rev-vdW-DF2//r²SCAN+rVV10 predicts that the reaction Ge-H* + HfCl4 → Ge-HfCl3* + HCl (ligand exchange on a hydrogen-ended surface) on Ge(100)-(2×1), with one H on each dimer atom (1.28 nm² cell) (remark: not checked against measurements) has an adsorption energy before reaction (negative if bound) of -0.46 eV, a reaction energy (from the separated reactants to the separated products) of 1.08 eV, a reaction energy (from the separated reactants to the adsorbed products, before desorption) of 0.72 eV and a desorption energy of the gaseous product of 0.36 eV.
scalar-relativistic LDA predicts that an isolated Li⁰–Mn⁰ atom pair (CM-frame energies, classical scattering off the repulsive wall of the lowest electronic state found) (remark: not checked against measurements) has a momentum-transfer cross section (at 100 eV) of 1.46 Å², a momentum-transfer cross section (at 300 eV) of 0.728 Å², a momentum-transfer cross section (at 1000 eV) of 0.296 Å² and a momentum-transfer cross section (at 3000 eV) of 0.111 Å².
r²SCAN+rVV10 gives the band of the bend of CH bonded to two C (mixed with the C-C stretch of CH bonded to two C; bend of CH bonded to two C and Hf; the 3rd highest in wavenumber of 7 such; one mode per cell) at the reacting site after the step O-H* + Hf(MeCp)2Me(OMe) → O-Hf(MeCp)2(OMe)* + CH4 on hydroxylated α-Al2O3(0001), with 15.3 bridging OH per nm² (1.4 nm² cell) (remark: such values missed their lab check in r2SCAN+rVV10; the product may have lower forms) a harmonic wavenumber of 1067 cm-1.
rev-vdW-DF2//PBE0-D3(BJ) gives the gas-phase reaction CH3CN → CH2CN + H a reaction enthalpy at 298 K of 391.1 kJ/mol.
PW6B95-D3(BJ)//ωB97X-D3(BJ) predicts that the reaction PtCl2(CO)2(g) + SiH4(g) → Pt(SiH3)Cl(CO)2(g) + HCl(g) (remark: not checked against measurements) has a reaction enthalpy at 298 K of -22.1 kJ/mol.
LC-ωPBE-D3(BJ)/SMD//B3LYP-D4 predicts that the formation of SiH$_{3}$(NH$_{2}$) and SiCl(NH$_{2}$)$_{3}$ from HCl and Si(NH$_{2}$)$_{3}$(NHSiH$_{3}$) in aqueous solution (un-ionized molecules at 1 M in pure water, without explicit solvation) (remark: checked against only a few measurements) has a Gibbs energy of reaction at 25 °C of -43.2 kJ/mol.
r²SCAN predicts that Sn_Ir at the (111) intrinsic stacking fault in cubic Ir (#225) (remark: not checked against measurements) has a segregation energy (on the site nearest the fault plane, negative if bound) of -0.294 eV.
ωB97X-D3(BJ) predicts that gaseous Ti(NEtMe)⁻ (triplet, anion of: (ethylmethylamido)titanium) has a Hirshfeld charge on the Ti atom of -0.55 e, a Hirshfeld charge on the ethylmethylamido ligand of -0.45 e, a Hirshfeld spin population on the Ti atom of 1.96 and a Hirshfeld spin population on the ethylmethylamido ligand of 0.04.